an Ag$_{2}$PdCoF$_{6}$(110) slab (space group P-1) (9.6 Å film) was studied in HSEsol, where its largest spin moment on one atom equals 3.223 μB.
an YMoO$_{3}$(100) slab (space group Pnma) (11.8 Å film) was studied in DFT-HSE06 (remark: not the ground state), where its largest spin moment on one atom equals 1.906 μB.